First-principles data

YMn2Ge2 (I4/mmm) by DFT (r2SCAN) (remark: without LO-TO splitting) -> top optical phonon 250 cm⁻¹
PdNiGe2Si2 (R-3m), on the lattice of CoNiGe2Si2 by DFT (PBEsol) (remark: without LO-TO splitting) -> top optical phonon 353 cm⁻¹
SrMgZn2Ge2 (P-3m1, no. 164), -2.4% (0001) biaxial strain by hybrid DFT (HSE06) (remark: without LO-TO splitting) -> top optical phonon 250 cm⁻¹
Hf3TiC4 (Pm-3m, no. 221) by hybrid DFT (HSE06) (remark: without LO-TO splitting) -> top optical phonon 626 cm⁻¹